TaMoSi (space group Ima2, no. 46), (010) facet, 9.0 Å thick film; r2SCAN; work function 3.92 eV
RhPt8Al2 (space group C2/m, no. 12), (100) facet, 13.3 Å thick film; HLE17; density of states within about 0.2 eV of the Fermi level 0.991 states/eV per atom
Ag2V3S6Se (space group P-62m, no. 189), (10-10) facet, 9.4 Å thick film; r2SCAN (remark: doubtful); surface energy 0.93 J/m2
K4AuCuAs2 (space group C2/m, no. 12), Mg replacing Au, 1 of 4 replaced; HSE06 (remark: doubtful); net spin moment of the cell 0.500 μB; largest spin moment on one atom 0.020 μB